First-principles data

Crystal; Space group; System; Method; Remark; Substitution energy [eV]
Mo1 N1; #159; platinum replacing molybdenum (Pt_Mo) (site 1 of 2), 1 out of 24; r2SCAN; doubtful: a reported test of magnetic order or of stability may not show what is said of it; 4.1
orthorhombic perovskite ZnGeO₃; -; copper replacing germanium (Cu_Ge), 1 out of 8; PBEsol; -; 5.1
N1 Nb1 Ta1; #164; zirconium replacing niobium (Zr_Nb), 1 out of 8; PBEsol; -; -0.6
C54 RuAl₂; -; manganese replacing ruthenium (Mn_Ru), 1 out of 16; vdW-DF-cx; doubtful: it includes the strain energy of another functional's geometry; 1.7
B4 Y1; #127; zirconium replacing yttrium (Zr_Y), 1 out of 8; PBEsol; -; 1.0
Be17 Zr2; #166; sodium replacing zirconium (Na_Zr), 1 out of 4; PBEsol; -; 4.0
Cu3 La2 Pt1; #69; silver replacing platinum (Ag_Pt), 1 out of 6; r2SCAN; -; 1.8
AuSnAs; P3m1; Al substituting for Sn, 1 in 9; r2SCAN; doubtful; -0.3
Ga1 Mg1 Pt2; #123; silver replacing platinum (Ag_Pt), 1 out of 16; r2SCAN; -; 1.7
As2 S1 Se2; #12; silicon replacing arsenic (Si_As) (6-fold site), 1 out of 12; r2SCAN+D3(BJ); -; -0.4
Al3 Ni2 Ru1; #164; silicon replacing aluminum (Si_Al) (next to 6 Ni and 2 Ru), 1 out of 18; PET-MAD-S 1.6 (machine-learned potential); -; 0.5
Co2 Si2 Zr1; #139; indium replacing silicon (In_Si), 1 out of 10; LDA; doubtful: it includes the strain energy of another functional's geometry; 3.3